tetragonal BiOF (001) with a cubic NiAl (110) overlayer
functional: r²SCAN+rVV10
remark: this method failed a lab check: work of separation
work of separation: 0.71 J/m²

orthorhombic Sr2Si (001) with a monoclinic As2Te3 (100) overlayer
functional: r²SCAN+rVV10
work of separation: 1.12 J/m²
shortest distance across: 2.61 Å
interface dipole: 1.83 eV

cubic Gd2O3 (110) with a hexagonal Lu (0001) overlayer
functional: r²SCAN+rVV10
remark: this method failed a lab check: work of separation
work of separation: 1.97 J/m²

hexagonal Pt2Si3 (0001) with a hexagonal Ti3Al (0001) overlayer
functional: r²SCAN+rVV10
work of separation: 3.54 J/m²
shortest distance across: 2.38 Å
contact potential: -0.09 eV